Simulation summary

HSE06 run on ZrCoPt2 (space group I4/mmm) finished: calculated energy band gap = 0.00 eV
HSE06 run on Na2CsI3 (space group C2/m) finished: calculated energy band gap = 4.45 eV
HSEsol run on NiHfP (space group P6_3/mmc) finished: calculated energy band gap = 0.00 eV
HSE06 run on Rh4TiZr3 (110) surface (space group P4/mmm), 4.4 Å thick finished: calculated energy band gap = 0.00 eV
HSE06+D3(BJ) run on HfTe (space group P4/nmm), atomically thin sheet, 1 ML finished: calculated energy band gap = 0.00 eV
LDA run on InHfSc2 (110) surface (space group P4/mmm), 4.6 Å thick finished: calculated energy band gap = 0.00 eV
r2SCAN run on Ti3Ru3Ni2Al2 (space group Amm2), (010) surface, 6.2 Å film finished: calculated energy band gap = 0.00 eV
HSE06 run on MoNb4Ta3 (space group Im-3m) finished: calculated energy band gap = 0.00 eV
HSEsol run on KLi2LuSb2 (space group P-3m1), (11-20) surface, 4.6 Å film finished: calculated energy band gap = 1.50 eV
HSEsol run on Ni8Co3Fe (10-10) surface (space group P-31m), 7.4 Å thick finished: calculated energy band gap = 0.00 eV
HSEsol run on YMgGe (space group I4/mmm) finished: calculated energy band gap = 0.00 eV
PBEsol run on Mg5Sb (100) surface (space group Cmmm), 6.6 Å thick finished: calculated energy band gap = 0.00 eV
GAM run on Mg2PbBa3F12 (space group Amm2) finished: calculated energy band gap = 5.79 eV
r2SCAN+SOC run on Al2AuSc3 (space group P4/mmm) finished: calculated energy band gap = 0.00 eV
MVS run on AlZrSc (100) surface (space group I4mm), 11.0 Å thick finished: calculated energy band gap = 0.00 eV
HSE12s+SOC run on Zr2Hf (10-10) surface (space group P6/mmm), 8.6 Å thick finished: calculated energy band gap = 0.00 eV [lab value: bulk Zr2Hf (phase not stated): band gap 0 eV (a metal, no gap)]